Computed values

crystal, space group, case, theory, remark, result
tetragonal YCu₂Sn₂ (111), "P4/nmm, No. 129", -, DFT (r2SCAN), -, vacuum work function 4.12 eV
orthorhombic Hf₃GaN, "Cmcm, No. 63", -, r2SCAN+rVV10, -, K_0 174 GPa
orthorhombic MnRh₄Zn₃, "Pmmm, No. 47", -, DFT (r2SCAN), -, stabilization energy of the lowest collinear or noncollinear state relative to the ferromagnet 0.0 meV per magnetic atom
SrIrSi3, I4mm, -, "r2SCAN, for the best-conducting or the mean polarisation", above a zero of ε1 at 1.92 eV that is too damped to count, lowest plasmon energy for the electric field along the most conductive direction or averaged over directions 16.39 eV
orthorhombic Y₃GaTe₂, "Immm, No. 71", -, hybrid DFT (HSE06), "without scattering by electrons; metallic, and in good metals electrons carry most of the heat; the lattice part leaves out scattering by electrons, so may be too high", "300 K lattice thermal conductivity (LTC) along a from the Peierls–Boltzmann equation using HSE06 12.53 W/(m K); HSE06 phonon thermal conductivity in the b direction at 300 K from Boltzmann transport theory 15.37 W/(m K); c-axis κ_l at T = 300 K obtained by solving the BTE at the HSE06 level 11.94 W/(m K); average isotopically pure lattice thermal conductivity at 300 K (BTE, HSE06) 13.59 W/(m K); largest eigenvalue of the κ_l tensor at 300 K (HSE06 + BTE) 15.37 W/(m K)"
orthorhombic CsNdHgTe₃, "Cmcm, No. 63", -, r2SCAN+rVV10, -, volume per atom 37.9 Å³ per atom
orthorhombic Mg₂HgTe₃, "Imm2, No. 44", -, r2SCAN+rVV10, -, volume per atom 33.8 Å³ per atom
monoclinic RhV₂Se₄, "C2/m, No. 12", -, DFT (r2SCAN), -, volume per atom 18.7 Å³ per atom
orthorhombic Mg₂SnSiN₄, "Pmn2₁, No. 31", "plane: (1 0 0), donors: 10, acceptors: 10, bias: 0.6, permittivity: 11.3", HSE06 with spin-orbit coupling, -, calculated difference between the lowest direct and fundamental band gaps (E_dir − E_g) 0.00 eV; n-region electron density-of-states mass m_de 0.30 m_e
monoclinic Mn₆AlSi, "C2/m, No. 12", -, DFT (r2SCAN), the magnetic order is undecided, total magnetic moment per atom 0.00 Bohr magnetons per atom
AlSiCN, P3m1, -, Boltzmann equation in the hybrid HSE06, -, "relative coherence contribution to the lattice thermal conductivity at 300 K (BTE, HSE06) 0.02 %; highest-to-lowest directional ratio of lattice thermal conductivity κ_l at 300 K obtained by solving the BTE with HSE06 1.46; lattice thermal conductivity along the least conductive direction at 300 K (BTE, HSE06) 240.51 W/(m K); average fractional linewidth Γ/ω at T = 300 K from the HSE06 phonon BTE 0.19 %; average κ_L at 300 K (HSE06, BTE) 313.65 W/(m K); isotropically averaged κ_ph for 20 nm grains at 300 K at the HSE06 level 30.1 W/(m K)"
Ge3SbTe6, P21/m, (10-1) surface, r2SCAN+rVV10, perhaps lowered by a distortion, surface energy per unit area 0.23 J/m²
orthorhombic Ca₃Bi₄, "Cmcm, No. 63", -, DFT (r2SCAN), -, ΔE_f -0.75 eV per atom
orthorhombic Ag₂Te₃ (130), "Fdd2, No. 43", -, r2SCAN+rVV10, -, surface energy per unit area 0.33 J/m²
chalcopyrite zinc tin phosphide, "I4̄2d, No. 122", -, "Meep, on r2SCAN+rVV10 with the gap of HSE06", -, 193 nm extinction ratio as a wire-grid polarizer 21.5 dB; 193 nm transmittance as a wire-grid polarizer 36 %
MnP-type palladium monogermanide, "Pnma, No. 62", -, DFT (r2SCAN), -, "electrical resistivity due to phonon scattering at 300 K in the direction of highest conductivity, calculated with r²SCAN 13.63 μΩ cm; resistivity ratio of the least conductive to the most conductive direction at the r2SCAN level 1.27; phonon contribution to the resistivity at 77 K (Ziman formula, r2SCAN meta-GGA) 2.78 μΩ cm; temperature coefficient of resistivity (TCR) due to electron-phonon scattering at 300 K, calculated with r2SCAN 0.351 % per K; Drude relaxation time at 300 K (r2SCAN) 12.2 fs; r2SCAN plasma frequency 5.16 eV"